Computed values

r²SCAN run on Hf2 Lu1 O8 Ta1 [P1] finished: volume = 11.2 Å^3/atom